DFT results

Crystal & Symmetry & Case & Method & Remark & Result \\
\hline
In4Pd5Pt4 & P-1 & neutral palladium on the platinum site (site 1 of 2), calculated in a cell of 26 atoms & r²SCAN & - & DOS near E_F (about ±0.4 eV) 0.396 states/eV per atom \\
AsFrSn & P63mc & - & PET-MAD-S 1.6+D3(BJ) (machine-learned potential) & - & elastic tensor component C44 14.65 GPa; VRH Poisson's ratio 0.274; isotropic aggregate V_P 2.791 km s⁻¹; polycrystalline transverse sound velocity 1.558 km s⁻¹; Debye temperature (elastic) 155.4 K \\
BaSe3Ta & P63/mmc & strontium-on-barium substitution, 1 of 6 replaced & PET-OMat-S (machine-learned potential) & - & substitution energy E_sub 0.4 eV \\
orthorhombic CuO2Sr & - & lanthanum-on-strontium substitution, 1 of 8 replaced & HSE06 & doubtful: it includes the strain energy of another functional's geometry & substitution energy E_sub -1.7 eV \\